First-principles data

Compound; Symmetry; Functional; Remark; Energy of mixing from SrTa2O6 and SrTa2S6 in the P-31m structure [meV/atom]
Ta2SrS4O2; No. 5; DFT-r2SCAN; doubtful: the cell and its end members may not have kept one structure; -3.453